Simulation summary

ordered MgSe₀.₂S₀.₈ (space group R3̄m) by r²SCAN → shear modulus 55 GPa, Young's modulus 133 GPa
AsFePd₅ (space group P4/mmm) by r²SCAN → shear modulus 67 GPa, Young's modulus 178 GPa
PbPr₂Se₈Si₂ (space group Cc) by r²SCAN → shear modulus 14 GPa, Young's modulus 38 GPa
A15 SbTa₃ by r²SCAN → shear modulus 91.8 GPa, Young's modulus 239 GPa
CuHf₅Sn₃ (space group P6₃/mcm) by GGA-PBEsol → shear modulus 71 GPa, Young's modulus 180 GPa
BaLaO₆RuZn (space group P1) by r²SCAN → shear modulus 59 GPa, Young's modulus 156 GPa
double perovskite Ba₂O₆SbSc by r²SCAN+rVV10 → shear modulus 104 GPa, Young's modulus 256 GPa
C₂Sc₂W (space group C2/c) by r²SCAN → shear modulus 113 GPa, Young's modulus 274 GPa
monoclinic Cl₆K₂Te by r²SCAN+rVV10 → shear modulus 6 GPa, Young's modulus 15 GPa
BFe₆Ga₂ (space group P3̄m1) by r²SCAN → shear modulus 52 GPa, Young's modulus 141 GPa
erlichmanite (OsS₂) by r²SCAN → shear modulus 152 GPa, Young's modulus 366 GPa
BaK₂O₇Ta₂ (space group I4/mmm) by r²SCAN → shear modulus 60 GPa, Young's modulus 152 GPa